Simulation summary

formula & symmetry & system & method & remark & result \\
\hline
Zn$_{2}$AsN$_{3}$ & Cmc2$_{1}$, No. 36 & - & r²SCAN & without LO-TO splitting & top zone-centre optical mode 812 cm⁻¹ \\
Ga$_{4}$BAs$_{5}$ & I$\bar{4}$m2, No. 119 & -2% uniaxial deformation along [100] & r²SCAN+D4 & - & cell volume per atom 20 Å³/atom \\
ordered Ti$_{0.5}$Zr$_{0.5}$Si & C2/m, No. 12 & - & PET-MAD-S 1.6 (machine-learned potential) & - & wavenumber of the lowest-lying optical phonon at the Brillouin zone centre (negative if imaginary) -117.8 cm⁻¹ \\
NbW$_{3}$CN$_{3}$ & P3m1, No. 156 & - & GGA-PBEsol & - & E$_{form}$ -0.5 eV atom⁻¹ \\
ordered Sn$_{0.25}$Ge$_{0.375}$Si$_{0.375}$ & Cm, No. 8 & - & LDA & doubtful: the gap is so narrow that the bands may be inverted & conduction-band effective mass 0.25 m_e \\
ordered In$_{0.25}$Ga$_{0.25}$Al$_{0.5}$N & #160 & - & r²SCAN & - & lattice parameter along the a axis 3.217 Å; c-axis length 31.87 Å; ρ 5.135 g/cm³; average nearest-neighbor distance ⟨d$_{NN}$⟩ 1.923 Å; minimum first-shell distance around Ga 1.917 Å; maximum first-shell Ga–neighbour separation r$_{max}$ 1.971 Å \\
CdHg3S3Se & R3m & - & SevenNet-0 (machine-learned potential) & - & cell volume per atom 28 Å³/atom \\
Sc$_{2}$SbAsO$_{6}$ & R3m, No. 160 & - & HSE & - & lattice parameter along the a axis 5.794 Å; c-axis length 15.18 Å; ρ 4.320 g/cm³; average nearest-neighbor distance ⟨d$_{NN}$⟩ 1.923 Å; minimum first-shell distance around Sb 1.987 Å; maximum first-shell Sb–neighbour separation r$_{max}$ 1.987 Å \\
TaV$_{2}$CN$_{2}$ & Cm, No. 8 & with the lattice vectors of TaNb$_{2}$CN$_{2}$ & HSE & - & calculated bandgap 0.0 eV \\
CaCu$_{2}$Sn$_{2}$ & C2/m, No. 12 & - & r²SCAN & - & cell volume per atom 21 Å³/atom \\
Cu$_{2}$Hg$_{2}$In$_{2}$TeS$_{5}$ & P1, No. 1 & - & MACE-MPA-0 (machine-learned potential) & - & bulk modulus K 51 GPa \\
CsYW2O8 & P-3m1 & - & SG4 & - & mean high-frequency relative permittivity 2.768; zero-frequency electronic refractive index (directional average) 1.664; refractive index difference n$_{e}$ − n$_{o}$ -0.046 \\